Calculated properties

## hexagonal YNi₂Ga₃ (P6/mmm)
r²SCAN results
formation energy: -0.6 eV per atom

## cubic CaCu₃Sn₄O₁₂ (Im-3), element: Cu
r2SCAN+U+V results
average linear-response Hubbard U (r2SCAN): 7.14 eV
average metal–ligand intersite Hubbard V from linear response (r2SCAN): 1.14 eV

## (001)-oriented tetragonal Y₄Al₂O surface (I4/mmm)
r²SCAN results
work function: 3.1 eV

## inverse Heusler Fe₂CoGa
r²SCAN results
magnetization M: 1.6 μB/atom
experimental value: Fe2CoGa (L2_1, Fm-3m): saturation moment per atom = 1.27 μB

## YMnGe2 (Pbam)
r²SCAN results
remark: the magnetic order is undecided
maximum local moment m_max: 3.66 Bohr magnetons
magnetisation μ0M: 0.54 T
absolute value of the spin polarization at EF: 14 %
magnetic energy difference ΔE = E_other − EFM (lowest-energy other order): 1.2 meV per magnetic atom

## (110)-oriented tetragonal NaGaTe₂ surface (I4/mcm)
r2SCAN+rVV10 results
remark: may be polar
specific surface energy: 0.7 J m-2

## rhombohedral CaLa₂GeO₆ (R-3)
r2SCAN+rVV10 results
bulk modulus B: 149 GPa

## cubic La₄Ge₃ (I-43d)
r2SCAN+rVV10 results
theoretical density: 6.29 g/cm³
cohesive energy: 5.13 eV per atom
density of states at the Fermi level: 0.03 per eV per atom

## rhombohedral Sr₂NCl (R-3m)
HSE06 results
computed energy band gap: 2.9 eV

## proustite (Ag₃AsS₃), element: Ag, temperature: 500, vacancies: 2
PET-MAD, by classical dynamics results
log10 of the Ag tracer diffusion coefficient (or its upper bound) at 500 K with 2% Ag vacancies, from MD with a universal interatomic potential: -5.93 cm²/s
log σ_ion (or upper bound) for Ag from uMLIP MD at T = 500 K and 2% Ag-site vacancy concentration: -0.78 S/cm
Ag diffusion activation energy Ea (2% of Ag sites vacant, MD with a universal MLIP): 0.36 eV

## LiPF6 (R-3)
diffusion Monte Carlo on cohesion (with LDA's fixed nodes) results
DMC cohesive energy: 4.30 eV per atom

## trigonal LiCaFeF₆ (P-31c)
r2SCANh results
remark: the magnetic order is undecided
maximum local moment m_max: 4.10 Bohr magnetons
magnetisation μ0M: 0.00 T
magnetic energy difference ΔE = E_other − EFM (lowest-energy other order): 0.0 meV per magnetic atom